We ran DFT-HSE06 on an Os_Sn center in cassiterite (tin(IV) oxide) (charge +3, spin 1/2, about D2h symmetry, nucleus: Sn with 6 O at 2.05 to 2.12 Å, 5.87 Å from the atom with the most spin, mean of 4 alike) (remark: the isotropic part lacks core polarization) and found that its isotropic ¹¹⁹Sn hyperfine coupling a is -14.2 MHz and its axial ¹¹⁹Sn hyperfine coupling b (A∥ = a + 2b) is -1.13 MHz.

We ran DFT-r2SCAN on a Ga atom (bonded to 4 O; 2.96 Å from the defect) at interstitial H (charge +1; as a hydroxyl; nearest metals Zn at 2.3 Å, Ga at 2.4 Å, In at 2.6 Å, Ga at 3.0 Å and In at 3.0 Å) in a-InGaZnO (In:Ga:Zn = 3:2:1) (remark: such values missed their lab check; a learned potential made the glass) and found that its quadrupole coupling C_Q of ⁷¹Ga is 12.5 MHz and its field-gradient asymmetry η is 0.81.

When the band of the bend of CH bonded to two C and Ru (the 5th highest in wavenumber of 5 such; 3 modes per cell) at the reacting site after the step Ru(EtCp)2 → C14H17Ru* + H* (Ru(EtCp)2 dissociates at a C-H bond of an ethyl's CH3) on clean Ir(111) surface (1.0 nm² per periodic cell) is calculated with r2SCAN+rVV10 (remark: such values missed their lab check in r2SCAN+rVV10; the product may have lower forms), the harmonic wavenumber (intensity-weighted mean) is 821 cm-1.

When a Cl atom (bonded to Si of the surface) of reacted BCl3 (split into BCl2 (on C and Si) and Cl (on Si)) on unterminated 4H-SiC(11-20) surface (adsorbate coverage of 0.93 per nm²) is calculated with r2SCAN ΔSCF on r2SCAN+rVV10 geometries (remark: its lab check passed, but had no case like this; other products may be lower), the core-level Cl 2p3/2 binding energy (from the vacuum level of the adsorbate-free surface, calibrated to one measured line) is 204.20 eV.

We ran HISS on the N_O-V_Zn complex in zinc monoxide (ZnO) (μ_tot(q = +3) = 0 μB, μ_tot(q = +2) = 1 μB, q = +2 in a metastable atomic configuration) (remark: it has rearranged away from the named sites; the same atoms are lower as another defect; one charge is never the lowest (negative U)) and found that its mass-weighted displacement ΔQ between the charge states (+3/+2) is 3.92 amu^½ Å and its largest displacement of an atom between the charge states (+3/+2) is 0.27 Å.

We ran TASK on r2SCAN geometries on BP (F-43m) with Mg on 3.12% of the B sites (1.3×10²¹ cm⁻³) (periodic array of neutral dopants, at the undoped r2SCAN lattice, no spin-orbit coupling) (remark: not checked against measurements) and found that its shift of the valence band edge on doping (aligned at the host's cores) is 0.332 eV, its spectral weight kept by the valence band edge is 74 %, its share of the valence band edge on Mg is 1.9 %, its shift of the conduction band edge on doping (aligned at the host's cores) is 0.108 eV, its spectral weight kept by the conduction band edge is 93 % and its share of the conduction band edge on Mg is 0.7 %.

When a Ga atom (neighbours O at 1.80, 1.83 and 2.02 Å; H at 1.55 Å; nearest metal In at 2.99 Å; 1.55 Å from the defect) at an O vacancy holding two H (charge 0; as two H on metals; the missing O was bonded to 2 Ga; nearest metals Ga at 1.7 Å, Ga at 1.9 Å, Ga at 2.6 Å, In at 3.4 Å and In at 3.5 Å) in amorphous oxide of In and Ga in the atomic ratio 1:2 is calculated with HSE06 ΔSCF on r2SCAN geometries (remark: not checked against measurements; a learned potential made the glass; includes a lasting rearrangement of the glass), the core-level Ga 2p binding-energy shift (relative to its element's mean in the defect-free film) is -0.09 eV.

When gaseous Fe(CO)(NO)2 (name: carbonyldinitrosyliron) is calculated with G0W0@ωB97X-D3(BJ)//ωB97X-D3(BJ) (remark: not checked against measurements; spin-contaminated), the binding energy of occupied level 19 (counted from the highest, with levels of like energy grouped) is 17.7 eV, the binding energy of occupied level 20 (counted from the highest, with levels of like energy grouped) is 20.0 eV, the binding energy of occupied level 21 (counted from the highest, with levels of like energy grouped) is 20.6 eV, the binding energy of occupied level 22 (counted from the highest, with levels of like energy grouped) is 21.2 eV, the binding energy of occupied level 23 (counted from the highest, with levels of like energy grouped) is 22.3 eV and the binding energy of occupied level 24 (counted from the highest, with levels of like energy grouped) is 22.9 eV.